Computed values

r2SCAN predicts that rock-salt SrTe [Fm-3m] has a magnetic moment of 0.00 μB per atom.
r2SCAN+rVV10 predicts that monoclinic CsPb2InO6 [C2/m, No. 12] has a magnetic moment of 0.00 μB per atom.
r2SCAN predicts that K5Ni2O6 [C2/m] has a magnetic moment of 0.00 μB per atom.
r2SCAN gives GdPt3 [P63/mmc] a magnetic moment of 0.00 μB per atom.